Within PET-OMat-S (machine-learned potential), MgCdSeS in Pmm2 is found to have a cell volume per atom of 21.0 A^3/atom.
Within PET-OMAD-S (machine-learned potential), SnSi$_{5}$ in I-4m2, no. 119 (+1.2% [110] uniaxial strain) is found to have a cell volume per atom of 22.2 A^3/atom.